DFT results

ScBa2TaO6 (Amm2) was studied in AM05 (remark: doubtful: it includes the strain energy of another functional's geometry), where its energy of formation equals -3.11 eV/atom.
Within DFT (PBE), Ni$_3$WO$_6$ (R3, #146) (remark: doubtful) is found to have a hole mass (harmonic mean over directions) of 2.128 m_e.
ordered Sn$_{0.5}$Si$_{0.5}$O$_2$ (P$\bar{4}$2$_1$m, #113) was studied in TPSS, where its energy of formation equals -2.18 eV/atom.
Within DFT (PBEsol), Ir$_3$NiSi$_4$ (R3, #146) is found to have a density of 12.14 g/cm³, a mean distance to the nearest neighbour of 2.419 Å, a lattice constant a of 6.615 Å, a lattice constant c of 8.097 Å and a mean distance from the Ir site to its 13 nearest neighbours of 2.694 Å.
Within DFT (PBEsol), YIn$_2$N$_3$ (P$\bar{3}$m1, #164) is found to have a mean electron mass of 0.11 m_e.
PbGe (F$\bar{4}$3m, #216) was studied in DFT (PBEsol), where its density equals 7.402 g/cm³, its mean distance to the nearest neighbour equals 2.732 Å, its lattice constant a equals 6.309 Å and its mean distance from the Pb site to its 4 nearest neighbours equals 2.732 Å.
MgCdZn2O4 (P3m1) (-1% biaxial strain in the (0001) plane) was studied in HSE06@PBE, where its calculated band gap equals 1.82 eV.
Within DFT (PBE), Zr$_2$CN (P$\bar{3}$m1, #164) is found to have a volume of 12.6 Å³/atom.